Simulation summary

crystal  space group  method  ΔH_mix relative to SnGeSe4 (C2/m) and SnSiSe4 (C2/m) [meV atom⁻¹]
Sn2SiGeSe8  P-1  BEEF-vdW  -0.573